According to GGA-PBEsol, SnCaP₂ (I4̄2d) has an electron effective mass of 0.70 m_e.